formula; case; method; remark; result
Ta_Al at the Σ5 (310)[001] STGB of CsCl-type RhAl; one solute atom per 0.84 nm²; RPBE; not checked against measurements; segregation energy from a substitutional site in bulk RhAl (negative if bound) (most stable site) -0.90 eV
P replacing Rh at the coincidence interface of RhAl(110) with O-terminated α-quartz SiO2(0001); substituting on the most open Rh site, one solute atom per 1.25 nm², matched at 10:6 surface cells, rotated by 0°, SiO2 strained by 0.9% and -1.1%; r2SCAN; "not checked against measurements; an idealized interface, with no sites tried inside the SiO2; the partner has distorted"; segregation energy from a substitutional site in bulk RhAl (negative if bound) -6.40 eV